Q: What does r2SCAN give for tetragonal Ti₂Pd₂Ni₂InAl (P4̄m2)?
A: The a is 4.285 angstrom and the c is 6.334 angstrom.

Task: estimate the r2SCAN result for a substitutional gold impurity at the nickel site in rhombohedral Pd₃NiGa₄ (R3) (site fraction 1/4).
Answer: a 6.903 angstrom, c 8.388 angstrom, mean dopant-site bond length (CN = 13) 2.846 angstrom and per-atom volume change ΔV/V_0 1.792 %

Task: estimate the r²SCAN+D3(BJ) result for a substitutional germanium impurity at the tellurium site in skippenite (Bi₂Se₂Te) (R3̄m) (site fraction 1/7).
Answer: a 4.219 angstrom, c 29.49 angstrom, mean dopant-site bond length (CN = 6) 3.061 angstrom and per-atom volume change ΔV/V_0 -2.296 %

Task: estimate the r2SCAN result for orthorhombic Ti₂FePtN (Cmmm).
Answer: a 5.840 angstrom, length of lattice vector b 5.836 angstrom, c 3.764 angstrom, theoretical density 9.338 g/cm^3, average distance from each atom to its closest neighbor 2.137 angstrom and mean interatomic distance between iron and its 2 nearest neighbouring atoms 1.882 angstrom

Q: What does r²SCAN+D3(BJ) give for trigonal HgGaTeI (P3m1)?
A: The a is 4.135 angstrom, the c is 8.994 angstrom, the theoretical density is 6.542 g/cm^3, the average distance from each atom to its closest neighbor is 2.664 angstrom and the mean interatomic distance between gallium and its 4 nearest neighbouring atoms is 2.632 angstrom.

Task: estimate the PBEsol result for a (112̄0) slab of Pt₂PdTe₆ (~10 Å thick ({10-10} of the parent hexagonal lattice)).
Answer: a 5.134 angstrom, length of lattice vector b 12.12 angstrom, average distance from each atom to its closest neighbor 2.640 angstrom and z_max − z_min of the atomic positions 9.078 angstrom

Q: What does r2SCAN give for Ru3Rh2Co5 (P3m1)?
A: The a is 2.628 angstrom and the c is 20.64 angstrom.

Q: What does r2SCAN give for a substitutional cadmium impurity at the tin site (site 1 of 3) in tetragonal Fe₅Sn₇ (I4mm) (site fraction 1/21)?
A: The a is 8.470 angstrom, the c is 6.593 angstrom, the mean dopant-site bond length (CN = 5) is 2.836 angstrom and the per-atom volume change ΔV/V_0 is 0.020 %.

Q: What does r2SCAN give for tetragonal Ca₄MgAg (P4/mmm)?
A: The a is 3.792 angstrom and the c is 13.76 angstrom.

Task: estimate the PBEsol result for Pt substituting for Ni (next to 4 Cu and 8 Ni) in Co3Ni4Cu (P4mm) (25% Pt).
Answer: a 2.546 angstrom, c 13.86 angstrom, mean dopant-site bond length (CN = 12) 2.605 angstrom and per-atom volume change ΔV/V_0 6.900 %

Q: What does r2SCAN give for rhombohedral CsClF₆ (R3̄m)?
A: The a is 5.684 angstrom and the c is 15.05 angstrom.

Task: estimate the r2SCAN result for Y2Pd5Si2 (P4/mmm).
Answer: a 4.136 angstrom and c 8.970 angstrom